First-principles data

1. LaAc₅P₆ (space group No. 12): r2SCAN+rVV10 EFG Vzz (La) -0.144 ×10²¹ V/m², lanthanum electric field gradient (EFG) asymmetry parameter 0.65, abs(CQ) for La 0.715 MHz, highest NQR transition frequency for La 0.147 MHz
2. Ba₂CuSnS₅ (space group No. 36): r2SCAN+rVV10 EFG Vzz (Cu) 5.60 ×10²¹ V/m², copper electric field gradient (EFG) asymmetry parameter 0.63, abs(CQ) for Cu 29.8 MHz, highest NQR transition frequency for Cu 15.8 MHz, EFG Vzz (Sn) -12.1 ×10²¹ V/m², tin electric field gradient (EFG) asymmetry parameter 0.26
3. Ba₃Cu (space group No. 123): r2SCAN meta-GGA EFG Vzz (Cu) -0.03 ×10²¹ V/m²
4. TaFe₄Ag (space group No. 216): r2SCAN meta-GGA EFG Vzz (Ta) 0.00 ×10²¹ V/m², EFG Vzz (Fe) -7.64 ×10²¹ V/m², iron electric field gradient (EFG) asymmetry parameter 0.00, EFG Vzz (Ag) 0.00 ×10²¹ V/m²
5. Sr₈Co₄Fe₄O₂₃ (space group No. 44): r2SCAN+U EFG Vzz (Fe) 3.80 ×10²¹ V/m², iron electric field gradient (EFG) asymmetry parameter 0.57
6. CuIn5Se8 (space group P-42m): r2SCAN+rVV10 EFG Vzz (Cu) -0.90 ×10²¹ V/m², copper electric field gradient (EFG) asymmetry parameter 0.00, abs(CQ) for Cu 4.81 MHz, highest NQR transition frequency for Cu 2.41 MHz
7. ScTiRh (space group No. 129): r2SCAN meta-GGA EFG Vzz (Sc) 0.97 ×10²¹ V/m², scandium electric field gradient (EFG) asymmetry parameter 0.00, abs(CQ) for Sc 5.15 MHz, highest NQR transition frequency for Sc 1.10 MHz, EFG Vzz (Ti) 0.90 ×10²¹ V/m², titanium electric field gradient (EFG) asymmetry parameter 0.00
8. Ti₆FeRu (space group No. 139): r2SCAN meta-GGA EFG Vzz (Fe) -0.41 ×10²¹ V/m², iron electric field gradient (EFG) asymmetry parameter 0.52, EFG Vzz (Ru) -1.21 ×10²¹ V/m², ruthenium electric field gradient (EFG) asymmetry parameter 0.16, abs(CQ) for Ru 13.5 MHz, highest NQR transition frequency for Ru 4.02 MHz